Computed values

c-BAs by HSE03 -> computed E_gap 1.69 eV; vs lab value: band gap 1.81 eV (cubic)
TiVGeSi3 (space group C2, #5) by DFT (PBEsol) -> computed E_gap 0.00 eV